Computed values

Q: What does DFT-r2SCAN give for the (100) surface of Pd5Cu2Sb in I4/mmm (8.1 Å film)?
A: The work function φ is 4.76 eV.

Task: estimate the DFT-r2SCAN result for the (101) facet of Rh₂CsAs₂ in I4/mmm (11.5 Å thick).
Answer: calculated bandgap energy 0.00 eV